Calculated properties

We ran r²SCAN on SiO₂ (space group P3₁21) (trigonal α-quartz lattice, (112̄0)[0001] shear loading, other strains unconstrained) (remark: the indices depend on the axes' setting, which may be turned 180° about c from the usual one) and found that its stored elastic energy under 10.5% shear deformation is 20.3 meV/atom.